Computed values

clean W(110) surface, reaction MoCp2H2 → MoH(C5H5)2* + H* (MoCp2H2 = bis(cyclopentadienyl)dihydridomolybdenum) at a full inhibitor layer of aniline (bound by aniline → C6H6N* + ½ H2; 2.7 per nm²), less one molecule per cell,, 1.48 nm² cell, gas at 10 Pa by transition-state theory on optB88-vdW//r²SCAN+rVV10 (remark: not checked against measurements; from a constrained structure, not a true saddle; with estimated vibrations) -> Arrhenius activation energy referenced to the adsorbed state at 250 °C 0.65 eV, decadic logarithm of the rate coefficient in s⁻¹ for reaction out of the adsorbed state at 250 °C 6.8, log10 of the reactive sticking coefficient at 250 °C 0.0